Relaxed structures from a DFT study of the reaction O-H* + Ti(OiPr)4 → O-Ti(OiPr)3* + iPrOH (first ligand exchange) on chlorinated α-Al2O3(0001), with 5.1 terminal Cl and 5.1 bridging OH per nm²

They can include metastable forms and reference structures, such as a clean host or a free molecule. Learned potentials proposed many of the starting structures, and made any amorphous part.

A slab (Al56C9Cl14H34O87Ti), relaxed in r2SCAN+rVV10 with the first 49 atoms held:
201
Lattice="12.5758 0 0 -6.2879 10.891 0 0 0 32.5" pbc="T T F"
Cl 7.958 1.451 6
Cl 3.473 2.996 6
Cl -1.035 4.543 6
Cl 7.07 6.114 6
Cl 2.557 7.667 6
Cl -1.926 9.218 6
Cl 6.163 10.778 6.001
H 1.761 1.189 7.833
H 9.84 2.75 7.829
H 5.354 4.301 7.833
H 0.86 5.86 7.831
H -3.632 7.416 7.831
H 4.453 8.972 7.831
H -0.038 10.528 7.832
Al 7.937 1.525 8.087
Al 3.446 3.079 8.087
Al -1.046 4.635 8.087
Al 7.04 6.192 8.087
Al 2.547 7.748 8.087
Al -1.944 9.303 8.087
Al 6.141 10.86 8.087
O 1.212 1.088 8.631
O 9.296 2.645 8.631
O 4.805 4.2 8.631
O 0.312 5.756 8.629
O -4.177 7.312 8.631
O 3.905 8.868 8.629
O -0.585 10.424 8.63
O 10.987 0.624 8.8
O 3.785 1.535 8.829
O 6.496 2.179 8.801
O -0.706 3.09 8.828
O 2.005 3.735 8.8
O 7.377 4.646 8.828
O -2.487 5.291 8.801
O 2.886 6.202 8.827
O 5.598 6.847 8.8
O -1.605 7.758 8.828
O 1.106 8.403 8.801
O 6.479 9.314 8.828
O -3.385 9.959 8.801
O 1.988 10.87 8.827
Al 5.338 1.126 9.641
Al 0.847 2.682 9.64
Al 8.931 4.238 9.641
Al 4.44 5.794 9.639
Al -0.051 7.349 9.64
Al -4.543 8.906 9.641
Al 3.542 10.462 9.64
Al 2.736 0.519 9.987
Al 10.818 2.076 9.985
Al 6.326 3.632 9.984
Al 1.834 5.192 9.987
Al -2.658 6.744 9.98
Al 5.426 8.299 9.985
Al 0.942 9.855 9.994
O 4.317 0.072 10.888
O 6.75 0.545 10.925
O 9.606 0.959 10.93
O -0.186 1.632 10.878
O 2.249 2.104 10.903
O 5.123 2.518 10.922
O 7.896 3.186 10.88
O 10.336 3.655 10.9
O 0.622 4.076 10.912
O 3.402 4.751 10.881
O 5.84 5.212 10.9
O 8.707 5.633 10.908
O -1.084 6.313 10.874
O 1.363 6.782 10.924
O 4.215 7.188 10.927
O 7.003 7.858 10.87
O -3.13 8.325 10.911
O -0.266 8.749 10.935
O 2.505 9.415 10.902
O 4.946 9.879 10.913
O -4.759 10.3 10.916
Al 12.562 0 11.729
Al 8.074 1.564 11.746
Al 3.577 3.113 11.723
Al -0.915 4.677 11.718
Al 7.167 6.222 11.713
Al -1.809 9.33 11.743
Al 2.691 7.78 11.78
Al 0.909 2.59 12.241
Al 8.999 4.14 12.236
Al 4.493 5.696 12.245
Al 0.022 7.256 12.249
Al -4.466 8.809 12.234
Al 5.406 1.026 12.257
Al 3.609 10.369 12.255
O 3.844 1.63 13.018
O 7.453 4.73 13.03
O -2.257 5.159 13.027
O 5.824 6.708 13.047
O 6.576 9.407 13.037
O 8.349 0.08 13.096
O 11.221 0.492 13.074
O 1.093 0.952 13.094
O 6.732 2.016 13.103
O 9.17 2.511 13.096
O -0.631 3.177 13.054
O 2.23 3.608 13.062
O 4.674 4.066 13.087
O 0.198 5.618 13.059
O 2.968 6.314 13.097
O 8.286 7.183 13.081
O -1.498 7.89 13.078
O 1.327 8.269 13.126
O 3.77 8.731 13.114
O -3.14 9.828 13.061
O -0.671 10.301 13.164
Al 2.67 0.521 13.981
Al 10.74 2.082 14.022
Al 6.242 3.61 14.007
Al 1.744 5.21 14.003
Al -2.708 6.75 13.992
Al 5.353 8.274 13.972
Al 0.914 9.834 14.007
Al 3.621 3.021 14.299
Al -0.862 4.598 14.296
Al 7.248 6.118 14.288
Al -6.217 10.802 14.317
Al 8.127 1.496 14.361
Al -1.732 9.281 14.363
Al 2.72 7.747 14.45
O 5.15 2.569 15.093
O 0.68 4.188 15.129
O 6.087 5.077 15.139
O 8.79 5.745 15.119
O 5.208 9.714 15.12
O 9.669 1.078 15.159
O 2.461 1.984 15.176
O -2.01 3.556 15.184
O -1.212 6.214 15.165
O 1.547 6.637 15.234
O 4.291 7.268 15.213
O -2.901 8.236 15.203
O -4.673 10.387 15.179
O 4.153 0.031 15.275
O 7.763 3.078 15.328
O 3.265 4.605 15.342
O 6.847 7.705 15.258
O -0.18 8.871 15.321
O 6.987 0.419 15.374
O -0.308 1.49 15.353
O 2.383 9.391 15.435
Al 3.812 10.424 15.841
Al 1.007 2.649 15.852
Al 9.111 4.211 15.879
Al 4.651 5.685 15.868
Al -4.397 8.805 15.864
H -1.714 6.118 16.017
H -2.757 10.767 16.003
Al 5.487 1.167 16.103
Al 0.125 7.242 16.09
H 6.332 7.59 16.076
H 11.812 1.231 16.204
H 7.23 2.955 16.179
H 2.755 4.436 16.154
Ti 0.955 9.893 16.927
O -0.754 10.642 17.394
H 3.118 0.965 17.499
O 1.13 8.111 17.476
H 2.322 6.466 17.627
H 3.898 8.287 17.633
Cl 11.026 0.131 17.719
Cl 6.168 2.495 17.743
H -2.362 9.407 17.66
Cl -1.263 6.736 17.797
Cl 1.121 2.958 17.945
Cl -4.829 8.584 17.933
Cl 8.95 4.423 17.957
Cl 4.783 5.466 17.956
C -1.878 10.217 18.217
C 2.086 7.307 18.282
O 1.762 10.671 18.273
C 3.465 0.492 18.425
C 3.327 8.12 18.547
H 8.99 2.137 18.813
H 2.567 0.142 18.934
H 3.936 1.272 19.023
H 3.08 9.075 18.988
H 3.978 7.584 19.231
H 0.616 6.125 19.364
H -0.661 8.884 19.397
H 6.908 0.837 19.543
C -1.422 9.65 19.539
C 7.92 0.427 19.569
C 1.472 6.764 19.554
C 8.911 1.555 19.723
H 9.899 1.185 19.996
H 2.244 6.166 20.042
H -2.277 9.172 20.021
H 1.183 7.56 20.238
H -1.048 10.439 20.192
H 8.553 2.219 20.512
H 1.079 9.487 20.611
C 1.758 10.328 20.711
H 2.779 9.961 20.817
H 1.502 10.86 21.63

A slab (Al56C9Cl14H34O87Ti), relaxed in r2SCAN+rVV10 with the first 49 atoms held:
201
Lattice="12.5758 0 0 -6.2879 10.891 0 0 0 32.5" pbc="T T F"
Cl 7.958 1.451 6
Cl 3.473 2.996 6
Cl -1.035 4.543 6
Cl 7.07 6.114 6
Cl 2.557 7.667 6
Cl -1.926 9.218 6
Cl 6.163 10.778 6.001
H 1.761 1.189 7.833
H 9.84 2.75 7.829
H 5.354 4.301 7.833
H 0.86 5.86 7.831
H -3.632 7.416 7.831
H 4.453 8.972 7.831
H -0.038 10.528 7.832
Al 7.937 1.525 8.087
Al 3.446 3.079 8.087
Al -1.046 4.635 8.087
Al 7.04 6.192 8.087
Al 2.547 7.748 8.087
Al -1.944 9.303 8.087
Al 6.141 10.86 8.087
O 1.212 1.088 8.631
O 9.296 2.645 8.631
O 4.805 4.2 8.631
O 0.312 5.756 8.629
O -4.177 7.312 8.631
O 3.905 8.868 8.629
O -0.585 10.424 8.63
O 10.987 0.624 8.8
O 3.785 1.535 8.829
O 6.496 2.179 8.801
O -0.706 3.09 8.828
O 2.005 3.735 8.8
O 7.377 4.646 8.828
O -2.487 5.291 8.801
O 2.886 6.202 8.827
O 5.598 6.847 8.8
O -1.605 7.758 8.828
O 1.106 8.403 8.801
O 6.479 9.314 8.828
O -3.385 9.959 8.801
O 1.988 10.87 8.827
Al 5.338 1.126 9.641
Al 0.847 2.682 9.64
Al 8.931 4.238 9.641
Al 4.44 5.794 9.639
Al -0.051 7.349 9.64
Al -4.543 8.906 9.641
Al 3.542 10.462 9.64
Al 2.737 0.519 9.987
Al 10.817 2.077 9.986
Al 6.327 3.631 9.984
Al 1.834 5.192 9.987
Al -2.657 6.744 9.98
Al 5.426 8.299 9.983
Al 0.942 9.855 9.995
O 4.318 0.071 10.89
O 6.751 0.545 10.929
O 9.605 0.96 10.931
O -0.188 1.635 10.879
O 2.248 2.102 10.9
O 5.124 2.517 10.922
O 7.897 3.185 10.883
O 10.336 3.655 10.904
O 0.62 4.076 10.914
O 3.402 4.749 10.878
O 5.84 5.212 10.897
O 8.708 5.632 10.908
O -1.083 6.314 10.877
O 1.362 6.782 10.923
O 4.215 7.188 10.922
O 7.003 7.858 10.866
O -3.129 8.326 10.91
O -0.266 8.748 10.937
O 2.504 9.416 10.902
O 4.945 9.881 10.911
O -4.759 10.301 10.915
Al 12.561 0.002 11.726
Al 3.575 3.111 11.718
Al -0.916 4.677 11.724
Al 7.168 6.224 11.708
Al -1.81 9.329 11.748
Al 8.074 1.564 11.751
Al 2.692 7.779 11.775
Al 0.904 2.592 12.242
Al 9 4.14 12.241
Al 4.493 5.693 12.24
Al -4.466 8.812 12.23
Al 5.409 1.023 12.26
Al 0.022 7.256 12.251
Al 3.609 10.372 12.256
O 3.845 1.628 13.015
O 7.449 4.729 13.03
O -2.255 5.161 13.03
O 5.824 6.707 13.039
O 6.575 9.411 13.029
O 8.352 0.082 13.103
O 11.217 0.498 13.074
O 1.092 0.951 13.088
O 6.733 2.018 13.107
O 9.171 2.514 13.111
O -0.634 3.182 13.066
O 2.229 3.605 13.054
O 4.675 4.064 13.083
O 0.201 5.622 13.066
O 2.971 6.314 13.088
O 8.284 7.187 13.074
O -1.499 7.893 13.081
O 1.328 8.266 13.127
O 3.771 8.729 13.105
O -3.141 9.826 13.064
O -0.667 10.296 13.172
Al 2.667 0.519 13.974
Al 10.742 2.086 14.042
Al 6.239 3.612 14.009
Al 1.753 5.207 14.001
Al -2.711 6.756 13.991
Al 5.355 8.276 13.959
Al 0.92 9.828 14.009
Al 3.618 3.017 14.291
Al -0.863 4.61 14.308
Al 7.24 6.122 14.28
Al -6.224 10.805 14.309
Al 8.129 1.497 14.37
Al 2.731 7.751 14.441
Al -1.723 9.274 14.376
O 5.146 2.575 15.094
O 0.682 4.193 15.134
O 6.085 5.082 15.146
O 8.785 5.755 15.098
O 5.196 9.715 15.1
O 9.668 1.079 15.187
O 2.459 1.982 15.168
O -2.019 3.573 15.206
O -1.22 6.249 15.164
O 1.589 6.634 15.242
O 4.302 7.267 15.205
O 6.841 7.712 15.237
O -2.905 8.24 15.215
O -4.681 10.39 15.181
O 4.15 0.033 15.274
O -0.313 1.498 15.337
O 7.761 3.077 15.346
O 3.255 4.601 15.307
O -0.175 8.848 15.348
O 6.969 0.422 15.364
O 2.38 9.392 15.424
Al 1.007 2.649 15.853
Al 9.093 4.237 15.887
Al 4.634 5.677 15.859
Al -4.41 8.805 15.859
Al 3.812 10.417 15.859
H -1.679 6.079 16.019
H 6.317 7.6 16.049
H -2.779 10.779 15.988
Al 5.467 1.17 16.104
H 2.751 4.454 16.127
Al 0.187 7.201 16.123
H 11.833 1.219 16.197
H 7.225 2.954 16.191
Ti 0.947 9.938 16.907
H -2.418 9.424 17.403
O -0.766 10.626 17.408
H 3.148 1.004 17.519
H 3.808 8.105 17.463
O 1.091 8.181 17.521
Cl 11.173 0.048 17.698
Cl 6.138 2.464 17.762
Cl -0.779 6.121 17.819
Cl 8.815 4.628 17.93
Cl 4.6 5.369 17.941
Cl -4.864 8.515 17.918
Cl 1.102 2.86 17.952
H 2.055 6.449 18.037
C -1.949 10.132 18.097
O 1.866 10.792 18.132
C 3.429 0.414 18.399
C 3.344 8.123 18.448
H 9.645 2.004 18.513
C 1.995 7.456 18.453
H 2.498 0.054 18.834
H 3.259 9.144 18.789
H 3.913 1.098 19.096
H 4.012 7.6 19.126
H -0.829 8.634 19.176
C 8.537 0.392 19.443
C 9.044 1.814 19.395
H 8.221 2.519 19.418
C -1.622 9.357 19.35
H -2.513 8.8 19.642
H 3.062 10.623 19.758
H 0.432 6.989 19.892
C 1.44 7.387 19.858
H 6.542 0.89 20.052
H -1.348 10.027 20.162
H 9.678 1.984 20.268
H 1.476 8.364 20.34
C 7.372 0.275 20.401
H 2.088 6.715 20.424
H 0.748 10.141 20.525
H 7.695 0.652 21.374

A slab (Al56C9Cl14H34O87Ti), relaxed in r2SCAN+rVV10 with the first 49 atoms held:
201
Lattice="12.5758 0 0 -6.2879 10.891 0 0 0 32.5" pbc="T T F"
Cl 7.958 1.451 6
Cl 3.473 2.996 6
Cl -1.035 4.543 6
Cl 7.07 6.114 6
Cl 2.557 7.667 6
Cl -1.926 9.218 6
Cl 6.163 10.778 6.001
H 1.761 1.189 7.833
H 9.84 2.75 7.829
H 5.354 4.301 7.833
H 0.86 5.86 7.831
H -3.632 7.416 7.831
H 4.453 8.972 7.831
H -0.038 10.528 7.832
Al 7.937 1.525 8.087
Al 3.446 3.079 8.087
Al -1.046 4.635 8.087
Al 7.04 6.192 8.087
Al 2.547 7.748 8.087
Al -1.944 9.303 8.087
Al 6.141 10.86 8.087
O 1.212 1.088 8.631
O 9.296 2.645 8.631
O 4.805 4.2 8.631
O 0.312 5.756 8.629
O -4.177 7.312 8.631
O 3.905 8.868 8.629
O -0.585 10.424 8.63
O 10.987 0.624 8.8
O 3.785 1.535 8.829
O 6.496 2.179 8.801
O -0.706 3.09 8.828
O 2.005 3.735 8.8
O 7.378 4.646 8.828
O -2.487 5.291 8.801
O 2.886 6.202 8.827
O 5.598 6.847 8.8
O -1.605 7.758 8.828
O 1.106 8.403 8.801
O 6.479 9.314 8.828
O -3.385 9.958 8.801
O 1.988 10.87 8.827
Al 5.338 1.126 9.641
Al 0.847 2.682 9.64
Al 8.931 4.238 9.641
Al 4.44 5.794 9.639
Al -0.051 7.35 9.64
Al -4.543 8.906 9.64
Al 3.542 10.462 9.64
Al 2.737 0.521 9.988
Al 10.817 2.075 9.986
Al 6.328 3.631 9.986
Al 1.834 5.191 9.985
Al -2.657 6.743 9.981
Al 5.428 8.297 9.982
Al 0.939 9.858 9.99
O 4.317 0.075 10.889
O 6.749 0.544 10.928
O 9.602 0.96 10.932
O -0.185 1.634 10.877
O 2.25 2.109 10.907
O 5.124 2.519 10.925
O 7.9 3.184 10.887
O 10.338 3.651 10.909
O 0.622 4.074 10.919
O 3.4 4.749 10.879
O 5.841 5.212 10.9
O 8.711 5.631 10.911
O -1.085 6.31 10.878
O 1.358 6.779 10.919
O 4.214 7.186 10.922
O 7.007 7.854 10.866
O -3.128 8.325 10.913
O -0.269 8.749 10.93
O 2.5 9.42 10.895
O 4.944 9.88 10.903
O -4.756 10.304 10.91
Al 3.579 3.115 11.726
Al -0.916 4.674 11.728
Al 7.171 6.221 11.717
Al -1.807 9.333 11.743
Al 6.274 10.889 11.714
Al 8.069 1.56 11.757
Al 2.685 7.784 11.763
Al 0.911 2.592 12.244
Al 9.003 4.134 12.245
Al 4.489 5.702 12.241
Al 0.015 7.252 12.245
Al -4.456 8.807 12.233
Al 3.606 10.372 12.249
Al 5.404 1.03 12.263
O 3.835 1.636 13.022
O 7.459 4.732 13.034
O -2.256 5.152 13.041
O 5.828 6.708 13.043
O 6.582 9.405 13.008
O 8.355 0.084 13.113
O 11.219 0.501 13.053
O 1.098 0.959 13.1
O 6.742 2.017 13.099
O 9.178 2.503 13.126
O -0.622 3.177 13.074
O 2.226 3.619 13.084
O 4.666 4.075 13.08
O 0.193 5.612 13.067
O 2.954 6.31 13.084
O 8.287 7.179 13.089
O -1.495 7.891 13.077
O 1.313 8.265 13.108
O 3.759 8.727 13.079
O -3.136 9.834 13.061
O -0.667 10.307 13.169
Al 5.344 8.272 13.944
Al 2.672 0.525 14.001
Al 10.747 2.065 14.029
Al 6.241 3.615 13.983
Al 1.734 5.221 14.001
Al -2.703 6.75 14.003
Al 0.916 9.823 14.012
Al 3.614 3.043 14.307
Al -0.857 4.594 14.318
Al 7.254 6.122 14.304
Al -6.212 10.79 14.284
Al 8.144 1.486 14.391
Al 2.698 7.743 14.415
Al -1.735 9.287 14.36
O 5.154 2.566 15.043
O 5.197 9.723 15.032
O 6.082 5.07 15.128
O 8.795 5.738 15.14
O 9.693 1.037 15.231
O 2.468 2 15.201
O -2.001 3.541 15.204
O 0.699 4.188 15.171
O -1.206 6.218 15.173
O 1.534 6.646 15.227
O 4.272 7.291 15.159
O -2.9 8.232 15.183
O -4.685 10.384 15.17
O 4.141 0.036 15.286
O -0.325 1.474 15.328
O 7.768 3.075 15.338
O 6.846 7.704 15.294
O -0.199 8.901 15.337
O 6.97 0.448 15.398
O 3.316 4.631 15.412
O 2.319 9.376 15.368
Al 3.785 10.304 15.817
Al 0.997 2.624 15.867
Al 9.117 4.204 15.897
Al 4.691 5.757 15.879
Al -4.384 8.807 15.864
H -1.699 6.124 16.032
Al 5.452 1.201 16.093
H 11.754 1.29 16.145
Al 0.125 7.274 16.104
H 6.339 7.58 16.122
H -2.694 10.726 16.062
H 7.205 2.994 16.165
H 2.719 4.522 16.168
Ti 0.923 9.972 16.941
O -0.824 10.704 17.413
H 1.465 5.504 17.468
O 1.109 8.18 17.484
H 3.04 7.54 17.648
Cl 5.945 2.707 17.685
Cl -1.241 6.703 17.813
Cl 4.578 9.987 17.775
Cl 5.159 6.076 17.92
Cl 0.813 2.628 17.974
Cl 8.937 4.296 17.987
Cl -4.595 8.61 17.953
H 3.576 1.61 18.086
H -3.455 10.875 18.105
O 1.766 10.868 18.186
C 2.136 7.438 18.251
H 10.076 1.772 18.415
C 1.77 5.975 18.404
C 3.534 0.653 18.606
C 4.899 0.021 18.759
H 2.655 5.455 18.771
H 7.626 1.747 19.043
H 0.958 5.828 19.112
H -2.162 8.923 19.055
H 5.566 0.725 19.256
C 8.281 0.912 19.292
C 9.702 1.427 19.375
H -0.474 9.107 19.526
H 2.699 9.089 19.508
C -1.444 9.603 19.505
H 3.11 0.856 19.591
C 2.358 8.065 19.601
H 10.383 0.685 19.784
H 9.678 2.293 20.039
H 3.139 7.498 20.11
H 1.449 8.019 20.204
H -1.749 9.799 20.536
C 7.864 0.308 20.623
H 0.625 10.676 20.574
H 2.332 10.517 21.009
H 7.762 1.13 21.334

A slab (Al56C9Cl14H34O87Ti), relaxed in r2SCAN+rVV10 with the first 49 atoms held:
201
Lattice="12.5758 0 0 -6.2879 10.891 0 0 0 32.5" pbc="T T F"
Cl 7.958 1.451 6
Cl 3.473 2.996 6
Cl -1.035 4.543 6
Cl 7.07 6.114 6
Cl 2.557 7.667 6
Cl -1.926 9.218 6
Cl 6.163 10.778 6.001
H 1.761 1.189 7.833
H 9.84 2.75 7.829
H 5.354 4.301 7.833
H 0.86 5.86 7.831
H -3.632 7.416 7.831
H 4.453 8.972 7.831
H -0.038 10.528 7.832
Al 7.937 1.525 8.087
Al 3.446 3.079 8.087
Al -1.046 4.635 8.087
Al 7.04 6.192 8.087
Al 2.547 7.748 8.087
Al -1.944 9.303 8.087
Al 6.141 10.86 8.087
O 1.212 1.088 8.631
O 9.296 2.645 8.631
O 4.805 4.2 8.631
O 0.312 5.756 8.629
O -4.177 7.312 8.631
O 3.905 8.868 8.629
O -0.585 10.424 8.63
O 10.987 0.624 8.8
O 3.785 1.535 8.829
O 6.496 2.179 8.801
O -0.706 3.09 8.828
O 2.005 3.735 8.8
O 7.377 4.646 8.828
O -2.487 5.291 8.801
O 2.886 6.202 8.827
O 5.598 6.847 8.8
O -1.605 7.758 8.828
O 1.106 8.403 8.801
O 6.479 9.314 8.828
O -3.385 9.959 8.801
O 1.988 10.87 8.827
Al 5.338 1.126 9.641
Al 0.847 2.682 9.64
Al 8.931 4.238 9.641
Al 4.44 5.794 9.639
Al -0.051 7.349 9.64
Al -4.543 8.906 9.641
Al 3.542 10.462 9.64
Al 2.734 0.52 9.985
Al 10.816 2.081 9.986
Al 6.326 3.631 9.982
Al 1.835 5.186 9.983
Al -2.654 6.745 9.991
Al 5.432 8.3 9.986
Al 0.937 9.855 9.986
O 4.307 0.074 10.883
O 6.747 0.541 10.908
O 9.605 0.964 10.918
O -0.194 1.638 10.88
O 2.247 2.098 10.9
O 5.117 2.519 10.911
O 7.898 3.2 10.879
O 10.341 3.67 10.922
O 0.621 4.074 10.924
O 3.415 4.741 10.867
O 5.856 5.212 10.914
O 8.715 5.637 10.933
O -1.093 6.307 10.897
O 1.352 6.767 10.905
O 4.227 7.191 10.91
O 7.011 7.853 10.888
O -3.132 8.324 10.926
O -0.277 8.739 10.932
O 2.51 9.413 10.876
O 4.944 9.888 10.906
O -4.757 10.298 10.923
Al 12.561 0.003 11.726
Al 8.069 1.563 11.726
Al 3.575 3.106 11.717
Al 7.176 6.222 11.744
Al 2.682 7.777 11.717
Al -0.907 4.673 11.769
Al -1.81 9.341 11.751
Al 5.412 1.024 12.242
Al 0.893 2.59 12.242
Al 8.999 4.143 12.249
Al 4.525 5.69 12.234
Al 3.607 10.371 12.244
Al 0.014 7.259 12.251
Al -4.477 8.81 12.259
O 3.867 1.617 13.034
O 6.728 2.043 13.04
O 2.236 3.592 13.039
O 2.99 6.29 13.014
O 6.53 9.414 13.014
O 8.363 0.064 13.07
O 11.21 0.506 13.084
O 1.071 0.962 13.079
O 9.178 2.503 13.068
O -0.641 3.199 13.088
O 4.698 4.063 13.094
O 7.487 4.778 13.082
O -2.276 5.158 13.12
O 0.165 5.616 13.083
O 5.846 6.718 13.062
O -1.531 7.861 13.107
O 1.341 8.278 13.056
O 3.792 8.732 13.094
O -3.139 9.799 13.092
O -0.706 10.288 13.116
O 8.31 7.196 13.167
Al 1.75 5.154 13.945
Al 2.643 0.501 13.979
Al 10.72 2.112 14.007
Al 6.281 3.634 14.007
Al -2.683 6.721 14.007
Al 5.367 8.303 13.982
Al 0.866 9.847 14.03
Al 8.13 1.483 14.312
Al 3.664 3.001 14.304
Al 2.77 7.675 14.291
Al 6.312 10.818 14.309
Al -0.89 4.637 14.43
Al 7.25 6.171 14.364
Al -1.747 9.274 14.377
O 1.598 6.597 15.038
O -4.721 10.333 15.035
O 2.487 1.951 15.125
O 6.988 0.432 15.191
O 9.682 1.077 15.166
O 5.204 2.617 15.155
O 7.784 3.103 15.177
O 10.52 3.538 15.241
O 0.68 4.171 15.156
O 6.082 5.119 15.196
O 4.306 7.267 15.173
O -0.203 8.84 15.193
O 5.163 9.769 15.19
O 3.25 4.58 15.282
O 8.8 5.782 15.33
O 6.843 7.809 15.291
O 2.38 9.242 15.341
O -0.277 1.512 15.42
O -1.239 6.278 15.41
O -2.91 8.231 15.386
O -2.121 10.856 15.351
Al 0.219 7.259 15.825
Al 5.536 1.074 15.901
Al 1.1 2.642 15.881
Al 4.585 5.685 15.864
Al 3.692 10.402 15.859
H 7.276 3.01 16.026
H 6.211 7.65 16.01
Al 9.108 4.164 16.113
H 2.757 4.438 16.117
Al -4.43 8.972 16.105
H 11.695 1.399 16.171
H 1.946 8.973 16.187
H -2.696 10.782 16.164
Ti -2.608 6.858 16.923
O -4.312 7.596 17.439
O -2.505 5.072 17.525
H 6.683 6.309 17.54
H 5.774 8.717 17.491
Cl 1.253 7.447 17.7
Cl -4.056 10.469 17.716
H -0.903 2.888 17.775
Cl 7.659 3.644 17.8
Cl 1.616 3.026 17.899
Cl 4.279 5.444 17.945
Cl 5.465 1.065 18.004
H 9.961 2.406 17.998
Cl 3.615 10.474 17.971
O -1.692 7.787 18.094
C 7.104 7.091 18.178
C 10.809 2.932 18.432
C 6.12 8.22 18.404
H -1.81 9.74 18.623
C -2.087 4.37 18.762
H -0.077 5.157 18.751
H 5.228 7.822 18.885
H 6.557 8.99 19.039
C -1.625 8.807 19.15
H 0.491 9.314 19.229
H 11.076 2.406 19.35
H 9.606 4.39 19.404
C -0.935 5.086 19.418
H 8.406 5.904 19.441
C 7.462 6.439 19.499
H -3.702 8.559 19.64
H 6.684 5.712 19.733
H -1.212 6.085 19.744
C -0.29 8.906 19.86
C -2.741 8.561 20.137
H -0.629 4.512 20.295
H 7.514 7.166 20.307
H 0.038 7.95 20.268
H -2.597 7.626 20.683
H -0.444 9.598 20.691
H -2.742 9.381 20.857
